Task: estimate the rev-vdW-DF2 result for BiF₄ (#1) (remark: doubtful: it relaxed to a cell whose proportions differ from the given one's by over 8%).
Answer: directionally averaged hole effective mass (harmonic mean) 1.227 m₀

Q: What does MS1 give for Mg₂Pb₂SeTe₃ (#115)?
A: The directionally averaged hole effective mass (harmonic mean) is 0.634 m₀.

Q: What does r²SCAN+rVV10 give for C₆H₄S₄ (#14) (under 4.5 GPa pressure)?
A: The directionally averaged hole effective mass (harmonic mean) is 1.448 m₀.

Task: estimate the r2SCAN result for CuSrSF (#129) (-3.6% uniaxial strain parallel to [001]) (remark: doubtful).
Answer: directionally averaged hole effective mass (harmonic mean) 1.045 m₀

Task: estimate the vdW-DF-C09 result for CuLa₂LiO₂S₂ (#115).
Answer: directionally averaged hole effective mass (harmonic mean) 0.740 m₀

Q: What does r²SCAN+rVV10 give for PtSn₂TiSe₈ (#10) (remark: doubtful: the gap is so narrow that the bands may be inverted)?
A: The directionally averaged hole effective mass (harmonic mean) is 0.512 m₀.

Task: estimate the r2SCAN result for TaInP₂O₈ (#12) (remark: doubtful).
Answer: directionally averaged hole effective mass (harmonic mean) 2.718 m₀

Task: estimate the LDA result for CsSbF₄ (#5) (remark: doubtful).
Answer: directionally averaged hole effective mass (harmonic mean) 5.033 m₀

Task: estimate the MVS result for ScCaNaF₆ (#143) (remark: doubtful).
Answer: directionally averaged hole effective mass (harmonic mean) 5.108 m₀

Q: What does LDA give for C₄H₄O₂ (#2) (under 4 GPa pressure)?
A: The directionally averaged hole effective mass (harmonic mean) is 2.390 m₀.

Task: estimate the GAM result for p-chloranil (C₆Cl₄O₂) (under biaxial strain of -0.75% in the (001) plane) (remark: doubtful).
Answer: directionally averaged hole effective mass (harmonic mean) 3.048 m₀

Task: estimate the rev-vdW-DF2 result for Ag2TeBr6 (R-3) (remark: doubtful).
Answer: directionally averaged hole effective mass (harmonic mean) 1.049 m₀